DFT results

[DFT (r2SCAN)] orthorhombic Ba2YF7 [Pnma, No. 62]: volume = 19.9 Å³ per atom